Simulation summary

Task: estimate the r2SCAN meta-GGA result for rhombohedral SnSi6C7 (R3m) (+3% [11-20] uniaxial strain).
Answer: electron effective mass 0.39 m_0

Q: What does DFT (PBEsol) give for monoclinic Pb2SnTiO6 (P21/c) (remark: doubtful)?
A: The electron effective mass is 0.70 m_0.

Q: What does r2SCAN meta-GGA give for delafossite AgTaN2?
A: The electron effective mass is 0.37 m_0.

Q: What does DFT (PBE) give for orthorhombic Ta2O5 (Pbam)?
A: The electron effective mass is 0.71 m_0.

Q: What does PBE+D3(BJ) give for trigonal Ga2SeS (P3m1) (+2% uniaxial deformation along [11-20], cell otherwise fixed)?
A: The electron effective mass is 0.16 m_0.

Task: estimate the DFT (PBEsol) result for trigonal YLuO3 (P3m1).
Answer: electron effective mass 0.80 m_0

Q: What does optB88-vdW give for smithsonite (ZnCO3) (R-3c) (at 15 GPa)?
A: The electron effective mass is 0.76 m_0.

Task: estimate the DFT (PBE) result for tetragonal Li2CdNb2O7 (I4/mmm).
Answer: electron effective mass 0.45 m_0

Q: What does DFT (PBE) give for a sheet of MoS2 (+1% uniaxial strain along a shortest lattice vector, other dimensions held)?
A: The electron effective mass is 0.44 m_0.

Task: estimate the r2SCAN+rVV10 result for Sn3SSe5 (P3m1).
Answer: electron effective mass 0.31 m_0

Task: estimate the DFT (PBE) result for cubic Ca2HfSnO6 (Fm-3m).
Answer: electron effective mass 0.36 m_0

Task: estimate the GLLB-SC result for monoclinic MgHg3S3Se (Pm).
Answer: electron effective mass 0.08 m_0

Task: estimate the DFT (PBEsol) result for monoclinic Cd2As3I (C2/c) (+4.5% biaxial strain parallel to (001)).
Answer: electron effective mass 0.30 m_0

Q: What does PBE+D3(BJ) give for orthorhombic GaAlS3 (Pmn21)?
A: The electron effective mass is 0.31 m_0.

Task: estimate the r2SCAN meta-GGA result for Te-I (-1% biaxial strain parallel to (0001)).
Answer: electron effective mass 0.09 m_0
Measurements on unstrained Te (P3121) find an electron mass of 0.08 m_e (density-of-states).

Q: What does DFT-LDA give for CdSnGe2O7 (C2) (-1.6% biaxial strain in the (001) plane)?
A: The electron effective mass is 0.24 m_0.

Task: estimate the rev-vdW-DF2 result for W3MoTe8 (P-6m2) (+3% biaxial strain in the (0001) plane, other dimensions held).
Answer: electron effective mass 0.74 m_0

Q: What does r2SCAN meta-GGA give for vacancy-ordered double perovskite Cs2GeCl6 (same cell size and shape as Cs2SnCl6)?
A: The electron effective mass is 0.73 m_0.

Task: estimate the r2SCAN meta-GGA result for monoclinic LaScO3 (C2/m) (-0.5% biaxial strain parallel to (100)).
Answer: electron effective mass 1.04 m_0

Task: estimate the GLLB-SC result for triclinic Se5S (P1) (-1% [001] uniaxial strain).
Answer: electron effective mass 0.29 m_0

Q: What does DFT (PBEsol) give for HfZrO4 (Pmmn) (-2% biaxial strain in the (001) plane)?
A: The electron effective mass is 0.96 m_0.

Q: What does PBE+U give for tetragonal PbTi2SnO6 (P4/mmm) (at 1.5 GPa) (remark: doubtful)?
A: The electron effective mass is 0.71 m_0.

Q: What does DFT (PBEsol) give for orthorhombic BaSnHf2O6 (Pmm2) (+1.6% biaxial strain parallel to (001)) (remark: doubtful)?
A: The electron effective mass is 0.89 m_0.

Q: What does r2SCAN meta-GGA give for rhombohedral Sc2O3 (R3m) (+2.4% uniaxial deformation along [11-20], cell otherwise fixed) (remark: doubtful)?
A: The electron effective mass is 0.89 m_0.

Q: What does r2SCAN meta-GGA give for rhombohedral GaBP2 (R3m)?
A: The electron effective mass is 0.31 m_0.

Q: What does PBE+D3 give for tetragonal Li2SrGeS4 (I-42m) (-0.8% biaxial strain parallel to (001))?
A: The electron effective mass is 0.44 m_0.

Q: What does GFN1-xTB (tight binding) give for Ge3Si7 (Imm2) (+3% biaxial strain in the (001) plane) (remark: doubtful: the gap is so narrow that the bands may be inverted)?
A: The electron effective mass is 0.38 m_0.

Task: estimate the DFT-LDA result for monoclinic InAl2AsP2 (Cm) (remark: doubtful).
Answer: electron effective mass 0.33 m_0

Q: What does WC give for tetragonal SrPbTi2O6 (I-42m) (remark: doubtful)?
A: The electron effective mass is 0.61 m_0.

Task: estimate the DFT-LDA result for rhombohedral MgZn4S5 (R3m).
Answer: electron effective mass 0.18 m_0

Task: estimate the DFT (PBE) result for monoclinic MgSbF5 (P21/c) (-0.8% biaxial strain parallel to (010)).
Answer: electron effective mass 0.93 m_0

Q: What does DFT (PBEsol) give for trigonal InGa2N3 (P3m1) (+1% biaxial strain parallel to (0001))?
A: The electron effective mass is 0.08 m_0.